First-principles data

AuCu₂GeTe₄ (I-42m) by PET-MAD-S 1.6 (machine-learned potential) (remark: without LO-TO splitting) → highest Γ-point phonon frequency 214 cm^-1
Cu₂Ga₂Sn (P-3m1) by PET-OMat-S (machine-learned potential) (remark: without LO-TO splitting) → highest Γ-point phonon frequency 167 cm^-1
TaPd₂In (P4/mmm) by HSE12s (remark: without LO-TO splitting) → highest Γ-point phonon frequency 175 cm^-1
Sn₄GePb₃ (P3m1) by MACE-MPA-0 (machine-learned potential) (remark: without LO-TO splitting) → highest Γ-point phonon frequency 172 cm^-1
InAsS₄ (I-4) by PBEsol (remark: without LO-TO splitting) → highest Γ-point phonon frequency 399 cm^-1
Hf2Co6C (Fm-3m) by r2SCAN (remark: without LO-TO splitting) → highest Γ-point phonon frequency 636 cm^-1
NiCr₂TiSe₆ (R3) by PET-OMat-S (machine-learned potential) (remark: without LO-TO splitting) → highest Γ-point phonon frequency 259 cm^-1
Ti2Nb4Ni9 (C2/m) by PBEsol (remark: without LO-TO splitting) → highest Γ-point phonon frequency 279 cm^-1
In₂AlF₆ (C2/m) by PBEsol (remark: without LO-TO splitting) → highest Γ-point phonon frequency 608 cm^-1
Co₄AgCu (Amm2) by EAM (force field) (remark: without LO-TO splitting) → highest Γ-point phonon frequency 281 cm^-1
Co3PdPt2 (Amm2) by EAM (force field) (remark: without LO-TO splitting) → highest Γ-point phonon frequency 261 cm^-1
TaW₆Nb (P4/mmm) by HSE06 (remark: without LO-TO splitting) → highest Γ-point phonon frequency 265 cm^-1
CF₃I (Cmce) by rVV10 (remark: doubtful: this method may have relaxed the cell to another structure than the given one; without LO-TO splitting) → highest Γ-point phonon frequency 1088 cm^-1
C₅H₁₂Cl₂N₄OZn (P-1), at 6 GPa by PET-OMat-S+D3(BJ) (machine-learned potential) (remark: without LO-TO splitting) → highest Γ-point phonon frequency 3471 cm^-1
Rb₆H₄ClF (C2/m) by PBEsol (remark: without LO-TO splitting) → highest Γ-point phonon frequency 714 cm^-1
Ti₄Mo₃ (I4/mmm) by PET-OMat-S (machine-learned potential) (remark: without LO-TO splitting) → highest Γ-point phonon frequency 262 cm^-1
Pb3Sn2HgTe6 (C2/m) by HSE06 (remark: without LO-TO splitting) → highest Γ-point phonon frequency 112 cm^-1
C₄Cl₃CoO₄Pb (R3), on the lattice of C4Cl3CoO4Sn by rVV10 (remark: without LO-TO splitting) → highest Γ-point phonon frequency 2082 cm^-1
Ba₂NiPtSe₆ (P-3m1) by PET-OMAD-S (machine-learned potential) (remark: without LO-TO splitting) → highest Γ-point phonon frequency 241 cm^-1
NbRu₂Co (Pmm2) by PBEsol (remark: without LO-TO splitting) → highest Γ-point phonon frequency 231 cm^-1
Nb₄W₂CoNi (R-3m) by PBEsol (remark: without LO-TO splitting) → highest Γ-point phonon frequency 213 cm^-1
Ba4Zn6TlSiSn8 (I-42m) by PET-OMat-S (machine-learned potential) (remark: without LO-TO splitting) → highest Γ-point phonon frequency 226 cm^-1
ZrAg₃S₄ (P-43m) by PBEsol (remark: without LO-TO splitting) → highest Γ-point phonon frequency 377 cm^-1
B2 IrAl, at 12 GPa by r2SCAN (remark: without LO-TO splitting) → highest Γ-point phonon frequency 326 cm^-1
La₄Co₂Cu (R-3m) by MACE-MPA-0 (machine-learned potential) (remark: without LO-TO splitting) → highest Γ-point phonon frequency 152 cm^-1
Pt8Ag (I4/mmm) by SevenNet-l3i5 (machine-learned potential) (remark: without LO-TO splitting) → highest Γ-point phonon frequency 162 cm^-1
In₂B₂PSb₃ (P-4m2) by PBEsol (remark: without LO-TO splitting) → highest Γ-point phonon frequency 528 cm^-1
Ni₂SnCuIn₂ (P-6m2) by HSE06 (remark: without LO-TO splitting) → highest Γ-point phonon frequency 224 cm^-1
AuInGeSe4 (I-4) by WC (remark: without LO-TO splitting) → highest Γ-point phonon frequency 264 cm^-1
MgHfCo₂ (Fm-3m) by PET-OMat-S (machine-learned potential) (remark: without LO-TO splitting) → highest Γ-point phonon frequency 314 cm^-1
MgCo2 (Fd-3m) by EAM (force field) (remark: without LO-TO splitting) → highest Γ-point phonon frequency 312 cm^-1
Ca₄V₃O₁₀ (I4/mmm) by SevenNet-0 (machine-learned potential) (remark: without LO-TO splitting) → highest Γ-point phonon frequency 668 cm^-1